Crystal & System & Functional & Remark & Quadrupole coupling C_Q of ⁷¹Ga [MHz] \\
\hline
amorphous InGaZnO4 (cooled at 270 K/ps) & Ga atom (bonded to 4 O; 3.25 Å from the defect) at an O vacancy (charge +2; the missing O was bonded to 2 In and 1 Zn; nearest metals Zn at 2.0 Å, In at 2.0 Å, In at 2.6 Å, Ga at 3.1 Å and Ga at 3.2 Å) & HSE06 on r²SCAN geometries & such values missed their lab check; a learned potential made the glass & 22.4 \\